First-principles data

We ran rVV10 on HgNb2Cl6 (space group C2/m) (remark: without LO-TO splitting) and found that its maximum zone-center phonon frequency (no LO-TO splitting) is 357 cm^-1. We ran DFT-r2SCAN on Cu2BaAs2 (space group P4/mmm) (remark: without LO-TO splitting) and found that its maximum zone-center phonon frequency (no LO-TO splitting) is 218 cm^-1. We ran DFT-PBEsol on SnCaKRbO4 (space group P2/m) (-3% biaxial strain in the (001) plane) (remark: without LO-TO splitting) and found that its maximum zone-center phonon frequency (no LO-TO splitting) is 531 cm^-1. When GaInNa2Se4 (space group I-4) (at 1 GPa) is calculated with PET-OMat-S (machine-learned potential) (remark: without LO-TO splitting), the maximum zone-center phonon frequency (no LO-TO splitting) is 242 cm^-1. When delta-TiN is calculated with PET-OMAD-S (machine-learned potential) (remark: without LO-TO splitting), the maximum zone-center phonon frequency (no LO-TO splitting) is 533 cm^-1. When RhMnTiGe (space group F-43m) (+1.6% biaxial strain in the (001) plane, other dimensions held) is calculated with DFT-HSE06 (remark: without LO-TO splitting), the maximum zone-center phonon frequency (no LO-TO splitting) is 276 cm^-1. When Ga2In3P4As (space group Imm2) (-0.5% biaxial strain in the (001) plane) is calculated with SevenNet-0 (machine-learned potential) (remark: without LO-TO splitting), the maximum zone-center phonon frequency (no LO-TO splitting) is 324 cm^-1. When HfTlRbF6 (space group P312) is calculated with DFT-PBEsol (remark: without LO-TO splitting), the maximum zone-center phonon frequency (no LO-TO splitting) is 565 cm^-1. When AlNbO4 (space group Pnc2) is calculated with DFT-HSE06 (remark: without LO-TO splitting), the maximum zone-center phonon frequency (no LO-TO splitting) is 897 cm^-1. We ran HISS+SOC on Sn2LiNaBr6 (space group R3) (on the lattice of NaLiSn2Cl6) (remark: without LO-TO splitting) and found that its maximum zone-center phonon frequency (no LO-TO splitting) is 252 cm^-1. We ran DFT-r2SCAN on B2 CuPd (space group Pm-3m) (-0.5% biaxial strain in the (111) plane) (remark: without LO-TO splitting) and found that its maximum zone-center phonon frequency (no LO-TO splitting) is 219 cm^-1. When InFrO2 (space group I-42d) (+2% uniaxial strain along [100]) is calculated with DFT-PBEsol (remark: without LO-TO splitting), the maximum zone-center phonon frequency (no LO-TO splitting) is 652 cm^-1. When AlB2-type ZrB2 (space group P6/mmm) (-2.4% uniaxial strain along [1-100]) is calculated with DFT-PBEsol (remark: without LO-TO splitting), the maximum zone-center phonon frequency (no LO-TO splitting) is 855 cm^-1. When PbHgZn2S4 (space group R3m) (on the lattice of CdHgZn2S4) is calculated with DFT-r2SCAN (remark: without LO-TO splitting), the maximum zone-center phonon frequency (no LO-TO splitting) is 368 cm^-1. We ran PET-OMAD-S (machine-learned potential) on ZnHgCd2Te4 (space group P3m1) (+2.25% shear strain between [0001] and [11-20]) (remark: without LO-TO splitting) and found that its maximum zone-center phonon frequency (no LO-TO splitting) is 179 cm^-1. We ran DFT-r2SCAN on ZnLi2GeTe4 (space group I-42m) (remark: without LO-TO splitting) and found that its maximum zone-center phonon frequency (no LO-TO splitting) is 342 cm^-1.